DFT results

compound  space group  case  theory  remark  result
ThNI  P4/nmm  C on N's site  DD-RSH-CAM  further charges may be stable  transition level ε(-1/+3) measured from the VBM 1.85 eV; transition level ε(-1/+3) measured down from the CBM 2.44 eV
orthorhombic Ti2Ge3Si  C222_1  dilute As impurity  r²SCAN  it replaces Si  enthalpy of solution at saturation 0.32 eV; volume change ΔV 2.6 Å³ per solute atom